DFT results

Sc7Cl10 [C2/m] | LDA | density of states within about 0.4 eV of the Fermi level 0.608 states/eV per atom
Co6AsP [C2] | PBEsol | density of states within about 0.4 eV of the Fermi level 1.117 states/eV per atom | spin polarisation near the Fermi level -49.68 % | largest spin moment on one atom 1.343 μB
Al6Cu6Lu [Immm] | r2SCAN | density of states within about 0.4 eV of the Fermi level 0.262 states/eV per atom
La2NiAl8 [P4/mmm], +2.25% shear strain between [001] and [110] | PBEsol | density of states within about 0.4 eV of the Fermi level 0.396 states/eV per atom